Simulation summary

According to LAK on r2SCAN geometries, an O atom (bonded to 1 Ga and 3 Zn; 2.95 Å from the defect) at an O vacancy holding one H (charge +1; as H on metal; the missing O was bonded to 1 In, 1 Ga and 2 Zn; nearest metals Zn at 1.6 Å, In at 2.2 Å, Zn at 2.6 Å, Ga at 3.1 Å and In at 3.4 Å) in amorphous InGaZnO4 quenched at 270 K/ps (remark: such values missed their lab check; a learned potential made the glass; includes a lasting rearrangement of the glass; the sign means little, as η is near 1) has a ¹⁷O C_Q of 3.09 MHz.
At the HSE06 on r2SCAN geometries level, an O atom (bonded to 3 In and 1 Zn at 2.08 to 2.25 Å) in amorphous In-Ga-Zn-O (In:Ga:Zn = 4:2:3) (defect-free, quenched sample 5) (remark: such values missed their lab check; a learned potential made the glass) shows a ¹⁷O C_Q of 2.16 MHz.
According to HSE06 on r2SCAN geometries, an O atom (bonded to 3 In and 1 Zn; 2.63 Å from the defect) at an O vacancy holding two H (charge +2; as one H on metal and a hydroxyl; the missing O was bonded to 4 In and 1 Zn; nearest metals Zn at 2.0 Å, In at 2.3 Å, In at 2.6 Å, In at 2.7 Å and In at 2.8 Å) in amorphous In-Zn oxide (In:Zn = 5:1) (remark: such values missed their lab check; a learned potential made the glass) has a ¹⁷O C_Q of -2.00 MHz.
According to r2SCAN, an O atom (bonded to 1 In, 1 Ga and 2 Zn; 2.62 Å from the defect) at interstitial H (charge -1; as H on metal; nearest metals Zn at 1.7 Å, Zn at 1.8 Å, Ga at 2.2 Å, Zn at 2.9 Å and Zn at 3.1 Å) in amorphous In-Ga-Zn-O (In:Ga:Zn = 1:1:2) (remark: such values missed their lab check; a learned potential made the glass; usually not the lowest form at this charge; includes a lasting rearrangement of the glass) has a ¹⁷O C_Q of 3.38 MHz and an asymmetry ηQ of the quadrupole coupling tensor of 0.20.
At the LAK on r2SCAN geometries level, an O atom (bonded to 3 Ga; 3.53 Å from the defect) at an O vacancy (charge 0; the missing O was bonded to 3 Ga; nearest metals Ga at 1.6 Å, Ga at 1.6 Å, Ga at 3.0 Å, Ga at 3.1 Å and Ga at 3.8 Å) in glassy Ga2O3 (remark: such values missed their lab check; a learned potential made the glass) shows a ¹⁷O C_Q of 5.82 MHz.
At the r2SCAN level, an O atom (bonded to 1 In and 3 Zn; 3.06 Å from the defect) (the lower in coupling of 2 such) at an O vacancy (charge +2; the missing O was bonded to 1 In and 3 Zn; nearest metals In at 2.1 Å, Zn at 2.3 Å, Zn at 2.7 Å, Zn at 3.1 Å and Zn at 3.2 Å) in amorphous indium-zinc oxide (1:3 In:Zn) (remark: such values missed their lab check; a learned potential made the glass) shows a ¹⁷O C_Q of -2.20 MHz and an asymmetry ηQ of the quadrupole coupling tensor of 0.26.
At the r2SCAN level, an O atom (bonded to 1 In, 1 Ga and 1 Zn; 2.86 Å from the defect) at an O vacancy (charge 0; the missing O was bonded to 3 Ga; nearest metals Ga at 1.4 Å, Ga at 1.6 Å, Ga at 3.3 Å, Zn at 3.3 Å and Zn at 3.3 Å) in amorphous In-Ga-Zn-O (In:Ga:Zn = 1:3:2) (remark: such values missed their lab check; a learned potential made the glass) shows a ¹⁷O C_Q of 3.93 MHz and an asymmetry ηQ of the quadrupole coupling tensor of 0.72.
According to LAK on r2SCAN geometries, an O atom (bonded to 2 In and 1 Ga at 1.83 to 2.15 Å) in amorphous In-Ga-Zn-O (In:Ga:Zn = 5:1:3) (defect-free, quenched sample 3) (remark: such values missed their lab check; a learned potential made the glass) has a ¹⁷O C_Q of 3.77 MHz.
At the LAK on r2SCAN geometries level, an O atom (bonded to 3 Ga; 2.56 Å from the defect) at an O vacancy holding two H (charge 0; as two H on metals; the missing O was bonded to 1 In and 3 Ga; nearest metals Ga at 2.1 Å, Ga at 2.1 Å, In at 2.3 Å, Ga at 2.8 Å and In at 3.5 Å) in amorphous In-Ga oxide (In:Ga = 1:5) (remark: such values missed their lab check; a learned potential made the glass) shows a ¹⁷O C_Q of 5.95 MHz.
At the LAK on r2SCAN geometries level, an O atom (bonded to 1 Ga and 3 Zn; to 1 Ga and 2 Zn without the defect; 3.95 Å from the defect) at interstitial H (charge -1; as a hydroxyl; nearest metals Zn at 2.4 Å, Zn at 2.5 Å, Zn at 2.5 Å, Ga at 2.7 Å and In at 2.8 Å) in amorphous In-Ga-Zn-O (In:Ga:Zn = 5:1:6) (remark: such values missed their lab check; a learned potential made the glass; it may ionize in a larger cell; metals trap two of the electrons, and in HSE06 such forms are almost never as stable as charge +1; includes a lasting rearrangement of the glass; the sign means little, as η is near 1) shows a ¹⁷O C_Q of -1.53 MHz.
According to r2SCAN, an O atom (bonded to 3 In and 1 Ga at 1.84 to 2.36 Å) in amorphous In-Ga oxide (In:Ga = 1:1) (defect-free, quenched sample 2) (remark: such values missed their lab check; a learned potential made the glass) has a ¹⁷O C_Q of 2.70 MHz and an asymmetry ηQ of the quadrupole coupling tensor of 0.66.
At the LAK on r2SCAN geometries level, an O atom (bonded to 2 Ga and 1 Zn at 1.86 to 2.13 Å) in amorphous In-Ga-Zn-O (In:Ga:Zn = 2:2:1) (defect-free, quenched sample 2) (remark: such values missed their lab check; a learned potential made the glass) shows a ¹⁷O C_Q of 4.40 MHz.
At the HSE06 on r2SCAN geometries level, an O atom (bonded to 2 In and 1 Ga; 3.27 Å from the defect) at an O vacancy holding one H (charge +1; as H on metal; the missing O was bonded to 3 In and 1 Ga; nearest metals In at 2.2 Å, In at 2.3 Å, Zn at 2.8 Å, In at 2.8 Å and Ga at 3.3 Å) in amorphous In-Ga-Zn oxide (In:Ga:Zn = 4:1:1) (remark: such values missed their lab check; a learned potential made the glass; the sign means little, as η is near 1) shows a ¹⁷O C_Q of 2.96 MHz.
According to LAK on r2SCAN geometries, an O atom (bonded to 1 In, 1 Ga and 1 Zn; 3.26 Å from the defect) at interstitial H (charge -1; as a hydroxyl; nearest metals Ga at 2.4 Å, Zn at 2.6 Å, In at 2.7 Å, In at 2.7 Å and Zn at 3.0 Å) in amorphous In-Ga-Zn-O (In:Ga:Zn = 1:3:6) (remark: such values missed their lab check; a learned potential made the glass; metals trap two of the electrons, and in HSE06 such forms are almost never as stable as charge +1) has a ¹⁷O C_Q of 4.52 MHz.
According to r2SCAN with semicore states, an O atom (bonded to 2 Ga and 2 Zn at 1.86 to 2.32 Å) in amorphous gallium-zinc oxide (1:1 Ga:Zn) (defect-free, quenched sample 2) (remark: such values missed their lab check; a learned potential made the glass; the sign means little, as η is near 1) has a ¹⁷O C_Q of -3.36 MHz.
According to LAK on r2SCAN geometries, an O atom (bonded to 4 Zn; 3.00 Å from the defect) at an O vacancy (charge +2; the missing O was bonded to 4 Zn; nearest metals Zn at 2.0 Å, Zn at 2.4 Å, Zn at 2.4 Å, Zn at 2.5 Å and Zn at 3.2 Å) in amorphous indium-zinc oxide (1:5 In:Zn) (remark: such values missed their lab check; a learned potential made the glass; includes a lasting rearrangement of the glass; the sign means little, as η is near 1) has a ¹⁷O C_Q of 2.27 MHz.